Crystal	Symmetry	Case	Functional	Remark	Result
MoReS3Se	P2/m	-	rev-vdW-DF2	-	electronic DOS in a window of about ±0.4 eV centered on the Fermi energy 0.437 states/eV per atom
YTe2	P4/nmm	neutral N interstitial, 24-atom cell	GGA-PBEsol	doubtful	electronic DOS in a window of about ±0.4 eV centered on the Fermi energy 0.394 states/eV per atom
U2CrN3	Immm	S atom occupying a N lattice site (S_N) (next to 2 Cr), S doping level: 6.67%	TASK	-	electronic DOS in a window of about ±0.4 eV centered on the Fermi energy 1.069 states/eV per atom; DOS spin polarization near EF 67.28 %; total spin moment per cell 33.68 Bohr magnetons; largest local spin magnetic moment μ_spin 2.810 Bohr magnetons
Nb2RuPd5	Pbam	neutral O at an interstitial site (O_i), relative to the pure elements, supercell of 32 atoms	r²SCAN	-	formation energy E_f -0.85 eV
LuCuO2	P63/mmc	Hf atom occupying a Lu lattice site (Hf_Lu), sublattice concentration 1/8	r²SCAN+D3(BJ)-ATM	-	substitutional energy 2.14 eV
TaNbCrRu	-	(110) film, about 11 Å thick, with Mn for the outermost Cr	HSE	-	theoretical energy band gap 0.00 eV
Li2HfBr6	P-31m	neutral F at an interstitial site (F_i), calculated in a cell of 27 atoms	HLE16	-	theoretical widest band gap in the vicinity of the Fermi level 2.149 eV; theoretical gap between the highest occupied and lowest unoccupied levels 0.913 eV
ordered InP0.5Sb0.5	P3m1	Sn atom occupying a P lattice site (Sn_P), sublattice concentration 1/9	HSE	-	electronic DOS in a window of about ±0.4 eV centered on the Fermi energy 0.147 states/eV per atom
AgCuBiO4	Imma	neutral Bi on the Cu site (Bi_Cu), calculated in a cell of 28 atoms	HSEsol	-	total spin moment per cell 3.117 Bohr magnetons; largest local spin magnetic moment μ_spin 0.715 Bohr magnetons
Co8N	Fm-3m	-	GGA-PBEsol	-	unit cell dimension a 7.091 angstrom; density 9.044 g/cc; mean nearest-neighbour distance 1.987 angstrom; closest atom–atom distance 1.839 angstrom
L12 Mn3Ge	Pm-3m	Sn substituting for Mn, 1 in 24	HSE	doubtful	total spin moment per cell 87.03 Bohr magnetons
AuSbTe2	Cmmm	neutral Te on the Sb site (Te_Sb), relative to the pure elements, supercell of 32 atoms	HSE	doubtful: it includes the strain energy of another functional's geometry	formation energy E_f 0.08 eV
Cs2SbOF5	I4mm	(100) facet, 12.6 Å slab	HSE	-	E_surf 0.10 J m⁻²
AgCu3Al2	P3m1	neutral Cu vacancy (site 3 of 3), 54-atom cell, from the pure elements	LDA	doubtful: it includes the strain energy of another functional's geometry	formation energy E_f 1.09 eV
Hf2InC	R3m	Nb atom occupying a Hf lattice site (Nb_Hf) (site 1 of 2), sublattice concentration 1/14	GGA-PBEsol	-	substitutional energy 0.52 eV
InGa3BP5	R3m	(11-20) surface, 5.7 Å film	r²SCAN	doubtful: the cells may differ in a second way, such as a distortion that only some of them made, so their differences needn't come from the stated change	ionization potential (IP) 5.13 eV